monoclinic MgBiSbF₈ (Cm) by HSE06+D3(BJ) -> me* 1.72 m_0
Hg2Zn3S3Se2 (R3m) by HISS+SOC -> me* 0.13 m_0